Calculated properties

| compound | symmetry | case | theory | remark | b(⁹¹Zr) (axial hf coupling, A∥ = a + 2b) [MHz] |
|---|---|---|---|---|---|
| monoclinic ZrO2 | P21/c | C on O's site next to N on O's site, charge 0, spin 1/2, on the O site with 4 Zr at a mean 2.21 Å and the O site with 3 Zr at a mean 2.09 Å, about C1 symmetry, nucleus: Zr with 5 O at 2.03 to 2.46 Å, 1 C at 2.13 Å and 1 N at 2.15 Å, 2.15 Å from the atom with the most spin | DD-PBE0 on HSE06 geometries | this charge is never the stable one; the isotropic part lacks core polarization | -0.65 |